Computed values

wz-CoO(0001) with 5.7 bridging OH nm⁻², as a model of the native oxide on cobalt, reaction O-H* + Ru(tmm)(CO)3 → O-Ru(CO)3(tmm·H)* (Ru(tmm)(CO)3 = tricarbonyl(trimethylenemethane)ruthenium), simulation cell cross-section 1.40 nm²
functional: r2SCAN+rVV10
remark: this method missed its lab check on barriers; the saddle may be that of another motion
activation barrier from the adsorbed state: 0.87 eV
energy of the transition state with respect to the separated reactants: 0.20 eV